DFT results

HSE06+BSE predicts that Pb2GeO4 (space group I4/mmm) has a R at 589 nm of 22.49 % and an optical constant n at 589 nm of 2.804.
TASK predicts that InAl4N2P3 (space group I-4m2) has an optical absorption threshold at 10 per micron of 3.706 eV, a R at 589 nm of 21.51 %, an optical constant n at 589 nm of 2.723, an optical extinction coefficient at a wavelength of 589 nm of 0.123, an optical constant n at 193 nm of 2.683 and an optical extinction coefficient at a wavelength of 193 nm of 2.251.
SCAN gives AuPd (space group Fd-3m) a computed band gap of 0.0 eV.
DFT-PBEsol predicts that MgNi2Ga (space group P42/mmc) has a bulk modulus K of 127 GPa.
DFT-HSE06 gives S8TaW3 (space group P-6m2) (in the unit cell of TaW3Se8) (remark: doubtful) a N(E) within ~0.4 eV of EF of 0.154 states/eV per atom.
r2SCAN+SOC predicts that 2H-strontium nickelate has an average volume per atom of 12 Å³ per atom.
vdW-DF3-opt2 predicts that Cr4HfTi (space group Pmma) (-3% uniaxial strain parallel to [100]) has a computed band gap of 0.0 eV.
PET-OMAD-S (machine-learned potential) gives AuCsO (space group I4/mmm) a polycrystalline shear modulus in the Voigt-Reuss-Hill approximation of 9.76 GPa, an aggregate Young's modulus Y (VRH) of 26.02 GPa, a stiffness matrix element C11 of 44.97 GPa, a stiffness matrix element C12 of 20.10 GPa, a stiffness matrix element C13 of 13.62 GPa and a stiffness matrix element C33 of 49.64 GPa.
MN15-L gives BiFeO3 (space group P4mm) (+2.4% uniaxial strain along [110]) a net magnetic moment μ of 0.0 μ_B/atom. Experiment gives BiFeO3 (perovskite) a saturation moment per atom of 0.01 μB (in a saturating field, 5 K, weak ferromagnetism of canted antiferromagnet, epitaxial film, SQUID magnetometry).
PET-OMAD-S (machine-learned potential) predicts that Al2As5Ga6Sb3 (space group R3m) has a lowest zone-center optical phonon frequency (negative if imaginary) of 26.92 cm-1.
DFT-HSE06 gives Ba2CoLiN (space group P4/mmm) (in the unit cell of Ba2CoAgN) (remark: doubtful: the cells may be in different spin or electronic states, so their differences needn't come from the stated change) a N(E) within ~0.2 eV of EF of 0.435 states/eV per atom, a stiffness matrix element C11 of 94.49 GPa, a stiffness matrix element C12 of 17.16 GPa, a stiffness matrix element C13 of 6.17 GPa, a stiffness matrix element C33 of -48.67 GPa and a stiffness matrix element C44 of 6.88 GPa.
PET-OMat-S+D3(BJ) (machine-learned potential) predicts that HgSe2Te2Zn3 (space group Pmm2) has a bulk modulus K of 52 GPa.